Computed values

Q: What does B1WC give for Rb3CoH6 [No. 225]?
A: The computed smallest direct gap is 3.982 eV.

Q: What does vdW-DF2 give for TiIrCoCu [No. 216] (remark: doubtful)?
A: The spin polarisation near the Fermi level is -39.57 %.

Q: What does LDA give for C4H12I2CuN20 [No. 104]?
A: The largest spin moment on one atom is 0.565 μB.

Q: What does PBEsol give for ScBiO4 [Cmmm] (+1% biaxial strain in the (010) plane)?
A: The volume is 13.1 Å³/atom.